Ti, thin (101̄0)-oriented layer, roughly 13 Å in thickness, outermost Ti sites occupied by Ag / DFT (PBEsol) / D(E) averaged from about 0.2 eV below to about 0.2 eV above EF 1.069 states/eV per atom / spin polarization near the Fermi level 22.58 % / maximum local spin moment 0.646 μB
Cr, thin (111)-oriented layer, roughly 11 Å in thickness, outermost Cr sites occupied by Fe / DFT (PBEsol) (remark: doubtful) / D(E) averaged from about 0.2 eV below to about 0.2 eV above EF 0.947 states/eV per atom / spin polarization near the Fermi level -11.08 % / maximum local spin moment 2.219 μB
WC (P63/mmc), (10-10) surface, 12.6 Å film / DFT (PBE) / D(E) averaged from about 0.2 eV below to about 0.2 eV above EF 0.321 states/eV per atom
NiCuAl (I4mm), (110) surface, 6.2 Å film / r2SCAN meta-GGA / D(E) averaged from about 0.2 eV below to about 0.2 eV above EF 0.401 states/eV per atom